DFT results

We ran RPBE on r2SCAN geometries on Mn migration by the vacancy mechanism in ZrB2 in P6/mmm (on Zr's site, paired with a vacancy of Zr) (remark: not checked against measurements; may not be converged with the cell's size) and found that its solute-vacancy binding energy (positive if they attract) is -0.02 eV.